First-principles data

compound; space group; method; result
Sr6TeSe5; C2/m; r²SCAN+rVV10; electron effective mass m* 0.39 m0
rhombohedral Am1 F15 Pb6; #160; r2SCAN; "ΔE_hull 23 meV/atom; cohesive energy per atom 4.27 eV per atom; D_calc 8.22 g/cm^3; E_form (SOC) -2.701 eV per atom"